Q: What does r2SCAN give for Y<sub>4</sub>O<sub>4</sub>S<sub>3</sub> in Amm2?
A: The highest polar longitudinal frequency is 572 cm-1.

Q: What does r2SCAN and r2SCAN+rVV10 give for BaYCuTe2S in Cmcm?
A: The highest polar longitudinal frequency is 275 cm-1.

Q: What does r2SCAN give for K<sub>2</sub>(OH)Br in P2<sub>1</sub>/m?
A: The highest polar longitudinal frequency is 3763 cm-1.

Q: What does r2SCAN+U give for Na<sub>2</sub>NiO<sub>2</sub> in Cmc2<sub>1</sub>?
A: The highest polar longitudinal frequency is 678 cm-1.